Computed values

Formula, Space group, Method, Result
Ta3HfO8, #47, r2SCAN, D_calc 11.34 g cm⁻³; average nearest-neighbor distance 2.151 Å
Ni5CuIn2, #166, PBEsol, "near-Fermi-level density of states (DOS, window half-width ≈ 0.2 eV) 0.675 states/eV per atom"